Formula & Space group & System & Theory & Remark & Surface formation energy [J/m^2] & measured \\
\hline
(11-20) CoFe3NiPt surface & P3m1 & 7.9 Å film & revPBE & doubtful: it includes the strain energy of another functional's geometry & 2.1 & - \\
(110) NaCl-type HK surface & - & 4.0 Å film & rev-vdW-DF2 & doubtful: it includes the strain energy of another functional's geometry & 0.3 & - \\
(101) CuO surface & P4_2/mmc & 10.1 Å film & PBE+D3(BJ) & doubtful: it includes the strain energy of another functional's geometry & 1.0 & - \\
Fe3Ni2 & Immm & (001) surface, 13.3 Å film & PBE & - & 2.2 & - \\
(11-20) CdPbSSe surface & R3m & 8.0 Å film & SevenNet-0 (machine-learned potential) & - & 0.1 & - \\
aurostibite (AuSb2) & - & (001)-oriented surface, 13.3 Å film & PBEsol & - & 0.5 & - \\
(010) B2FeNi surface & Amm2 & 8.7 Å film & PBE & - & 2.9 & - \\
(010) ordered Mg0.5Zn0.5O surface & Pmc2_1 & 5.6 Å film & PBEsol & - & 1.2 & - \\
NbMo & Cmmm & (100) surface, 6.5 Å film & PET-OMAD-S (machine-learned potential) & - & 3.1 & - \\
Cd3SSe2 & I-4m2 & (100) surface, 4.3 Å film & revPBE & doubtful: it includes the strain energy of another functional's geometry & 0.2 & - \\
CoNiGeSi & Pmc21 & (010) surface, 17.2 Å film & PBE & doubtful: it includes the strain energy of another functional's geometry & 2.2 & - \\
(11-20) RuTa surface & R-3m & 8.7 Å film & r2SCAN & doubtful: it includes the strain energy of another functional's geometry & 2.4 & - \\
(100) As2PbPd2 surface & P4/nmm & 4.4 Å film & PBE & - & 0.4 & - \\
(001) ordered Hf0.5Zr0.5O2 surface & P2_1/m & 21.4 Å film & revPBE & doubtful: it includes the strain energy of another functional's geometry & 1.3 & - \\
(110) Cu3Ni surface & Pmmm & 4.1 Å film & EAM (force field) & - & 2.3 & - \\
(110) anatase O2Ti surface & I4_1/amd & 6.7 Å film & PBE & doubtful: it includes the strain energy of another functional's geometry & 1.2 & O2Ti (anatase, I41/amd): mean surface energy 0.7 J/m² \\
(11-20) AlAs3GaIn surface & P3m1 & 6.2 Å film & PET-OMat-S (machine-learned potential) & - & 0.6 & - \\
(010) CdHgS3Zn surface & Cm & 4.1 Å film & PBE+D3 & doubtful: it includes the strain energy of another functional's geometry & 0.5 & - \\
(0001) α-quartz GeO2 surface & P3_221 & 9.5 Å film & PBE+D3 & doubtful: it includes the strain energy of another functional's geometry & 0.9 & - \\
(11-20) hexagonal close-packed Al surface & - & 9.9 Å film & LDA & - & 1.1 & Al (Fm-3m): mean surface energy 1.14 J/m² (in ultra high vacuum or helium) \\
(010) Al2Ga3InSb6 surface & Cm & 13.1 Å film & LAK & doubtful: it includes the strain energy of another functional's geometry & 0.6 & - \\
InGaAlSb3 & Imm2 & (100) surface, 8.9 Å film & AM05 & doubtful: it includes the strain energy of another functional's geometry & 0.5 & - \\
(11-20) CdN2Si surface & R3m & 6.3 Å film & PBE & doubtful: it includes the strain energy of another functional's geometry & 0.3 & - \\
RuNiGe2 & P21 & (100) surface, 9.5 Å film & LDA & doubtful: it includes the strain energy of another functional's geometry & 1.9 & - \\
(001) MnSe surface & Fm-3m & 7.7 Å film & PBE & doubtful: it includes the strain energy of another functional's geometry & 0.1 & - \\
(11-20) HgMg3S3Se surface & P3m1 & 10.3 Å film & PET-OMAD-S (machine-learned potential) & - & 0.5 & - \\
(11-20) ordered ZnS0.5Se0.5 surface & R3m & 7.8 Å film & SevenNet-l3i5 (machine-learned potential) & - & 0.4 & - \\
HfCoIrSi2 & Cmme & (110) surface, 9.5 Å film & WC & doubtful: it includes the strain energy of another functional's geometry & 2.2 & - \\
(010) Ga6TiW surface & C2/m & 7.6 Å film & PET-MAD-S 1.6 (machine-learned potential) & - & 1.5 & - \\
(11-20) As2BeGe surface & R3m & 3.8 Å film & PET-OMAD-S (machine-learned potential) & - & 0.7 & - \\
(110) anatase HfO2 surface & I4_1/amd & 7.1 Å film & AM05 & - & 1.8 & - \\
(010) ordered NiGe0.5Si0.5 surface & Pmc2_1 & 5.6 Å film & PBE & doubtful: it includes the strain energy of another functional's geometry & 1.9 & - \\